Calculated properties

Q: What does PBE+D3(BJ) give for a (1 1 0)-oriented tetragonal SiS2 surface in I-42d, #122 (8.0 Å film)?
A: The electron affinity is 4.40 eV.